- bare W(110) versus amorphous Si₃N₄ with 4.3 NH₂ and 4.3 NH per nm², initial uptake of tetrakis(dimethylamido)hafnium after the inhibitor 1,2,4-triazole (100 Pa; a layer with a one-molecule gap in each cell wherever it stays), precursor at 10 Pa: transition-state theory on optB88-vdW//r²SCAN+rVV10 (no better than guessing on published processes) (remark: r2SCAN+rVV10 missed its lab check on sticking probabilities; first steps on ideal surfaces, not a film's selectivity; one patch of a glass that a learned potential made; the slab has a lower form; this approach missed its lab check on selectivity; uptake on W(110) may be too high) log10[uptake rate on W(110) / uptake rate on Si₃N₄] at 150 °C 0.3, log10[uptake rate on W(110) / uptake rate on Si₃N₄] at 250 °C 0.6, log10[uptake rate on W(110) / uptake rate on Si₃N₄] at 350 °C 4.9
- KNbO₃ perovskite, (001) film at -3% biaxial strain, space group P4mm: r²SCAN+rVV10 (remark: not checked against measurements) mean bond distance around K 2.798 angstrom, shortest K bond length 2.739 angstrom, ECoN(K) 11.4, largest deviation of K from its ideal lattice site 0.17 angstrom, mean bond distance around Nb 1.935 angstrom, shortest Nb bond length 1.833 angstrom
- one Sn atom on a free-standing graphene membrane with a N-substituted one-ring nanopore (6 C atoms missing, 6 rim atoms replaced by N): RPBE on r²SCAN+rVV10 geometries (remark: the same calculation in r2SCAN+rVV10 missed its lab check) binding energy at the most stable site, relative to the free atom (positive = bound) 3.85 eV, most favourable site energy, adatom on the perfect sheet taken as zero -3.87 eV
- α-cristobalite SiO2(101) with 4.9 single silanols per nm², reaction O-SiMe3* + O3 → O-SiMe2(CH2-OOOH)* (oxidant's insertion; following O-H* + SiMe3(NMe2) → O-SiMe3* + HNMe2; the grafted Si is bonded to one O of the surface), 1.63 nm² cell: RPBE//r²SCAN+rVV10 (remark: not checked against measurements) E_ads before reaction (negative = bound) 0.12 eV, reaction energy ΔE, separated reactants → product -1.27 eV, product energy referenced to the separated reactants, at the energetically preferred site found -1.28 eV
- rutile cell of 16 TiO₂ formula units with 2 Ti replaced with Al and 1 O atom removed, lowest arrangement found, (100) film clamped to the lattice of RuO2, space group P1, the ideal rutile cell's axes: PBEsol (remark: not checked against measurements; the rutile cell can't hold a distortion that may lower it; the cell is polar, so this may be a frozen ferroelectric's response; undoped rutile TiO2 comes out much too soft; includes local shifts around the defects) ionic dipole moment per unit volume from formal charges 23.7 μC/cm²
- ZrO₂:Ce (Pca2₁, Ce on 6.25% of cation sites), clamped to the polar phase's (001) plane at -1% biaxial strain, in its own lowest orientation, one quasi-random Zr30Ce2O64 cell: r²SCAN+rVV10 (remark: not checked against measurements) energy referenced to the polar Pca21 film 0.0 meV per formula unit
- 4H-SiC(0001), with one H on each top Si atom, reaction Si-H* + Si2Cl6 → Si-Si(SiCl3)Cl2* + HCl (ligand exchange on a hydrogen-ended surface; SiCl3 = trichlorosilyl), 0.98 nm² cell: r²SCAN+rVV10 (remark: on the hexagonally stacked one of this polytype's two terraces) Hirshfeld atomic charge q of the Cl reaction center at the transition state -0.12 e, E_HOMO (slab, vs. vacuum, after reaction, any gas product removed) -6.70 eV, E_LUMO − E_vac of the slab after reaction, with any gaseous byproduct removed -3.88 eV, μ_after − μ_before for the surface in this step (per cell, outward component, without any gaseous product) -0.31 e Å
- baddeleyite-type hafnium oxide, Pd at the Hf position, net spin 1 μB at charge -1 and 0 μB at charge -2, in a metastable form at charge -1: DD-r²SCAN (remark: a lower electronic state was found; the carrier changes its orbital on the way; the host also self-traps holes; from an extrapolated curve; such barriers missed their lab check, and real ones can be far lower) hole capture barrier Eb (classical, CCD, initial charge state q = -2) 0.47 eV
- transformation of the singlet [InF₃(OH)(H₂O)₂]⁻ octahedron into the singlet [InF₃(OH)(H₂O)]⁻ trigonal bipyramid with water as solvent, balanced by liquid water: LC-ωPBE-D3(BJ)/SMD//B3LYP-D4 with no outer waters (remark: not checked against measurements) change in standard Gibbs free energy at 25 °C -0.4 kJ/mol
- gas-phase dissociation MeCH=NH → CH3CNH + H, parent molecule: ethanimine: r²SCAN-D4//ωB97X-D3(BJ) (remark: not checked against measurements) BDE(0 K) 3.84 eV
- Si(111), with one H on each top Si atom, after adsorbing 6.9 H per nm², 1.15 nm² cell: HSE06//r²SCAN+rVV10 (remark: a rebuilt layer, which a real surface needn't reach; r2SCAN+rVV10 missed its lab check on level shifts) energy of the slab's highest occupied electronic state, with the vacuum level at zero -5.31 eV, slab EC relative to the vacuum level -3.48 eV
- Ta on Mo's site in free-standing monolayer 2H-MoSe2: r²SCAN+rVV10 (remark: depends on the cell's size; such values missed their lab check) charge-state transition level (+/0) referenced to the VBM -0.25 eV, charge-state transition level (+/0) under the CBM 1.82 eV, CTL (+1/0) w.r.t. vacuum -5.83 eV
- Ni₅₀Ta₅₀, amorphous phase, without spin: r2SCAN (remark: not checked against measurements; a learned potential made the glass; rough, from one cell) bulk modulus 230 GPa
- the transition state in the aqueous cleavage of the Y-O bond of Y(OH)F(H2O)-OY(OH)2(H2O) (a cluster model of Y2O3) by acid hydrolysis with H3O⁺, 3 further explicit waters, etchant at 1 mol/L, hydrolysis; at this point: Y-O breaks: B3LYP-D4/C-PCM interatomic distance r(Y-O) for the bond to the departing group 3.074 angstrom, magnitude of the imaginary wavenumber 111 1/cm
- a-InGaZnO (In:Ga:Zn = 1:1:4), Zn atom (neighbours O at 1.91 and 1.93 Å; H at 1.64 Å; nearest metal Zn at 2.57 Å; 1.64 Å from the defect) at an O vacancy holding one H (charge -1; as H on metal; the missing O was bonded to 4 Zn; nearest metals Zn at 1.1 Å, Zn at 1.6 Å, Zn at 2.2 Å, Zn at 3.2 Å and Zn at 3.3 Å): r²SCAN ΔSCF (remark: not checked against measurements; a learned potential made the glass; metals trap two of the electrons, and in HSE06 such forms are almost never as stable as charge +1; includes a lasting rearrangement of the glass; without the cell's charged background, about 0.2 eV higher per unit of positive charge) core-electron binding energy shift ΔCEBE of Zn 2p from the Zn mean in the defect-free film 0.28 eV
- aqueous conversion of [Mg(NH3)(OH)(H2O)4]⁺ (octahedral, singlet) to [Mg(NH3)(OH)(H2O)2]⁺ (tetrahedral, singlet), balanced by liquid water: PBE0-D3(BJ)/SMD//B3LYP-D4 with no outer waters (remark: not checked against measurements) change in standard Gibbs free energy at 25 °C 12.8 kJ/mol